Calculated properties

Formula & System & Functional & Remark & Result \\
\hline
slab model of the tetragonal HfO2 (100) surface (P42/nmc, free-standing, 8 cation layers) & hkl in the 3.6 × 3.6 × 5.2 Å cell setting, 3 NH3/37 Å² adsorbed on each face & one-shot HSE06 on r²SCAN+rVV10 orbitals and geometries & not checked against measurements; some molecules are loosely bound and turn easily; sensitive to the arrangement of H; the k-mesh can miss a band edge & E_vac − E_VBM at the surface with the higher E_vac 5.55 eV; ionisation potential referenced to the lower of the two faces' vacuum levels 5.49 eV; E_vac − E_CBM at the surface with the higher vacuum level 0.81 eV; electron affinity χ at the face with the lower vacuum level 0.75 eV; calculated band gap E_g (counting any surface states) 4.7 eV \\
slab model of the tetragonal Hf0.5Zr0.5O2 (101) surface (P42/nmc, free-standing, 5 cation layers) & Miller indices referred to a 3.6 × 3.6 × 5.2 Å cell, alternating Hf and Zr planes, 2 O replaced by NH per 45 Å² cell on each surface & r²SCAN+rVV10 & the same calculation in HSE06 missed its lab check; sensitive to the arrangement of H; the k-mesh can miss a band edge & ionisation energy from the bulk band edge (face with the higher vacuum level) 6.71 eV; ionization energy (IE) from the bulk VBM to the lower of the two faces' vacuum levels 6.67 eV \\
free-standing ZrO2 slab (parent phase: monoclinic P21/c, orientation: (011), cation layers: 8) & surface loading of 3 HCl for every 38 Å² of each face & one-shot HSE06 on r²SCAN+rVV10 orbitals and geometries & this method missed its lab check; sensitive to the arrangement of H; the k-mesh can miss a band edge & ionisation energy I from bulk E_v (mean of top and bottom faces) 8.75 eV \\
anatase TiO2 (100) (bulk I41/amd, free-standing slab, 8 cation layers) & uncovered surfaces & r²SCAN+rVV10 & not checked against measurements; the k-mesh can miss a band edge & ionization energy averaged over both surfaces 7.38 eV; EA (average of both surfaces) 4.75 eV; calculated band gap E_g (counting any surface states) 2.6 eV \\